{"compound": "Ag3TeS3(001)", "space_group": "P21/m", "system": "8.1 Å film", "method": "MS-B86bl", "work function [eV]": 4.80}
{"compound": "IrCu3(11-20)", "space_group": "R-3m", "system": "5.2 Å film", "method": "r2SCAN+SOC", "work function [eV]": 4.66}
{"compound": "CoAl(11-20)", "space_group": "P3m1", "system": "6.7 Å film", "method": "HSE", "work function [eV]": 4.27}
{"compound": "RhAl3", "space_group": "P63/mmc", "system": "(11-20) surface, 10.6 Å film", "method": "HSE", "work function [eV]": 4.62}
{"compound": "VNiGe(010)", "space_group": "P21/m", "system": "12.1 Å film", "method": "N12", "work function [eV]": 4.30}
{"compound": "Ir2InO6(11-20)", "space_group": "P-31m", "system": "10.2 Å film", "method": "GGA-PBEsol", "remark": "doubtful", "work function [eV]": 5.71}
{"compound": "Zr4WZn3(110)", "space_group": "P4/mmm", "system": "9.5 Å film", "method": "GGA-PBEsol", "work function [eV]": 4.25}
{"compound": "UBi2", "space_group": "P4/nmm", "system": "(100) surface, 8.8 Å film", "method": "GGA-PBEsol", "remark": "not the ground state; doubtful: the cells may differ in a second way, such as a distortion that only some of them made, so their differences needn't come from the stated change", "work function [eV]": 4.44}
{"compound": "CrTiHfN3(11-20)", "space_group": "P3m1", "system": "7.7 Å film", "method": "HSE", "remark": "not the ground state; doubtful: the cells may be in different spin or electronic states, so their differences needn't come from the stated change", "work function [eV]": 3.47}
{"compound": "ordered Zr0.25Ti0.75N(100)", "space_group": "I4/mmm", "system": "4.3 Å film", "method": "GGA-PBEsol", "work function [eV]": 2.52}
{"compound": "CoAg3Cu2(100)", "space_group": "C2/m", "system": "4.1 Å film", "method": "PBEsol+SOC", "work function [eV]": 4.52}
{"compound": "V9W(010)", "space_group": "P21/m", "system": "4.2 Å film", "method": "GGA-PBEsol", "work function [eV]": 4.75}
{"compound": "Ca2Ir2GaAl(001)", "space_group": "C2/c", "system": "6.2 Å film", "method": "r²SCAN", "work function [eV]": 3.65}
{"compound": "KPtF6", "system": "film, in (11-20) orientation,, about 7 Å thick, with N for the outermost F", "method": "HSE", "remark": "doubtful: this k-mesh is coarse for a metal", "work function [eV]": 7.11}
{"compound": "HfPdZn2(110)", "space_group": "F-43m", "system": "6.7 Å film", "method": "MS-PBEl", "work function [eV]": 4.00}
{"compound": "NaTiS2", "system": "film, in (11-20) orientation,, about 10 Å thick, with Ag for the outermost Na", "method": "r²SCAN", "work function [eV]": 4.44}
{"compound": "Sc5NO5(100)", "space_group": "C2/m", "system": "9.4 Å film", "method": "GGA-PBEsol", "work function [eV]": 2.19}
{"compound": "AgIn(100)", "space_group": "P21/m", "system": "6.5 Å film", "method": "HISS", "work function [eV]": 4.03}
{"compound": "TaNb2", "system": "film, in (001) orientation,, about 10 Å thick", "method": "HSE", "work function [eV]": 3.68}
{"compound": "V3CrSe8", "space_group": "R-3m", "system": "sheet, 1 layer", "method": "HSE", "remark": "doubtful", "work function [eV]": 5.77}
{"compound": "Y3RhIn2Al3(10-10)", "space_group": "P-62m", "system": "12.3 Å film", "method": "DFT-LDA", "work function [eV]": 3.69}
{"compound": "SrCaAg", "space_group": "I4mm", "system": "(110) surface, 10.7 Å film", "method": "optPBE-vdW", "work function [eV]": 2.88}
{"compound": "Sr2PdCuAs4(010)", "space_group": "Amm2", "system": "11.0 Å film", "method": "GGA-PBEsol", "work function [eV]": 3.73}
{"compound": "Zr2TiGa2(100)", "space_group": "P4/mbm", "system": "3.5 Å film", "method": "r²SCAN", "work function [eV]": 3.93}